Simulation summary

Task: estimate the DD-r²SCAN result for a vacancy–molybdenum defect pair (Vac<sub>In</sub>–Mo<sub>In</sub>) in cubic In<sub>2</sub>O<sub>3</sub> (6-fold O-coordinated In site (mean distance 2.19 Å) and 6-fold O-coordinated In site (mean distance 2.19 Å), total magnetic moment 0 μB for q = +2 and 1 μB for q = +1, metastable configuration for q = +1) (remark: one charge is never the lowest (negative U); such values missed their lab check).
Answer: E<sub>abs</sub> for electron photoemission to the conduction band from q = +1 (vertical) 2.25 eV